Calculated properties

Within DFT-HSE06, hexagonal MgLu2B6 (P63/mmc) (remark: doubtful: it includes the strain energy of another functional's geometry) is found to have a ΔE relative to the P6/mmm ordered structure (67% unlike pairs) of 22.67 meV atom⁻¹.